We ran PBEsol on Li2BaSiO4 (I-42m) (on the lattice of Li2BaGeO4) and found that its reciprocal of the direction-averaged inverse hole effective mass is 1.301 m0, its G_VRH is 31.42 GPa, its Young's modulus (Voigt–Reuss–Hill average) is 82.18 GPa, its single-crystal elastic constant C11 is 116.3 GPa and its single-crystal elastic constant C12 is 62.76 GPa.
We ran BEEF-vdW on rhombohedral Bi2SbGaS6 (#160) (at 3 GPa) and found that its reciprocal of the direction-averaged inverse hole effective mass is 0.448 m0.
We ran PBEsol on cubic LuOH (#216) and found that its reciprocal of the direction-averaged inverse hole effective mass is 1.620 m0, its G_VRH is 81.91 GPa, its Young's modulus (Voigt–Reuss–Hill average) is 206.4 GPa, its single-crystal elastic constant C11 is 267.0 GPa and its single-crystal elastic constant C12 is 81.74 GPa.
When tetragonal barium lanthanum niobium oxide BaLa2Nb2O9 (#139) (+1% uniaxial strain along [100], other dimensions held) is calculated with r2SCAN, the reciprocal of the direction-averaged inverse hole effective mass is 1.841 m0, the strain energy Es is 1.181 meV per atom and the σ (uniaxial, tension positive) is 3.054 GPa.
When monoclinic Zn3Cd3S2Se4 (#6) (+1.6% biaxial strain in the (001) plane) is calculated with r2SCAN, the reciprocal of the direction-averaged inverse hole effective mass is 0.336 m0, the strain energy Es is 3.841 meV per atom and the average in-plane stress (tensile positive) is 1.662 GPa.
We ran r2SCAN+D3(BJ) on triclinic C18H14O2Se2 (#2) (-1.5% biaxial strain in the (001) plane) and found that its reciprocal of the direction-averaged inverse hole effective mass is 1.454 m0, its strain energy Es is 0.295 meV per atom and its average in-plane stress (tensile positive) is -0.306 GPa.
When tetragonal lead cadmium sulfide Pb3Cd2S5 (#139) is calculated with r2SCAN+rVV10, the reciprocal of the direction-averaged inverse hole effective mass is 0.240 m0.
We ran r2SCAN+rVV10 on triclinic rubrene (C42H28) (#2) (remark: doubtful) and found that its reciprocal of the direction-averaged inverse hole effective mass is 2.356 m0.
When monoclinic MnCu2SiSSe3 (#8) is calculated with r2SCAN, the reciprocal of the direction-averaged inverse hole effective mass is 0.407 m0, the G_VRH is 25.95 GPa, the Young's modulus (Voigt–Reuss–Hill average) is 69.44 GPa, the maximum atom-resolved spin moment is 4.359 μ_B, the Hill-averaged Poisson ratio is 0.338 and the longitudinal acoustic velocity (polycrystalline average) is 4.707 km/s.
We ran optB88-vdW on rhombohedral As2STe2 (#166) (remark: doubtful) and found that its reciprocal of the direction-averaged inverse hole effective mass is 0.304 m0.
When tetragonal lead lutetium oxide Pb2Lu2O5 (#123) (on the lattice of Ba2Lu2O5) is calculated with mBJ, the reciprocal of the direction-averaged inverse hole effective mass is 1.060 m0.
When W2S3Se (Cm) is calculated with r2SCAN+rVV10, the reciprocal of the direction-averaged inverse hole effective mass is 0.689 m0.
When orthorhombic CdK2SiTe4 (#42) (+1.5% biaxial strain in the (010) plane) is calculated with PBEsol, the reciprocal of the direction-averaged inverse hole effective mass is 0.593 m0, the strain energy Es is 1.937 meV per atom and the average in-plane stress (tensile positive) is 0.639 GPa.
When monoclinic TeSeO4 (#5) is calculated with r2SCAN+D3(BJ), the reciprocal of the direction-averaged inverse hole effective mass is 1.030 m0.
When orthorhombic GeSi5 (#21) (-1.5% biaxial strain in the (001) plane) is calculated with rSCAN, the reciprocal of the direction-averaged inverse hole effective mass is 0.199 m0, the strain energy Es is 5.303 meV per atom and the average in-plane stress (tensile positive) is -2.812 GPa.
We ran PBEsol on tetragonal lead hafnium zirconium oxide Pb2HfZrO6 (#123) (remark: doubtful) and found that its reciprocal of the direction-averaged inverse hole effective mass is 1.613 m0.